First-principles data

r2SCAN+rVV10 predicts that Tl2ZnSnBr6 [R-3] has a theoretical Eg^dir (with SOC) of 2.34 eV.

r²SCAN predicts that NbVRh6 [P4/mmm] has a ħω_p (intraband, unscreened) of 5.49 eV, a smallest eigenvalue of the unscreened plasma frequency tensor of 5.31 eV, an energy of the lowest-lying plasmon of 9.66 eV, a plasmonic quality factor −ε1/ε2 at 633 nm of 0.06, an αs (opaque sample) of 31 % and a daylight transmittance of a 10 nm film of 7 %.

r2SCAN+U shifted to the HSE06 gap predicts that Rb3Mn2Cl4F3 [Imm2] has a n(0) of 1.61, an electronic dielectric constant of 2.60, a n at 589 nm of 1.63, a long-wavelength birefringence of 0.057, a birefringence (λ = 589 nm) of 0.062 and an Abbe number of 51.

r²SCAN predicts that W3NiRh4 [I4/mmm] (remark: metallic, and in good metals electrons carry most of the heat) has a Pugh's ratio B/G of 2.16, a longitudinal sound velocity of 5.69 km/s, a transverse speed of sound of 3.05 km/s, a mean sound speed of 3.40 km/s, a θ_Debye of 420 K and a κL,min of 1.1 W/(m K).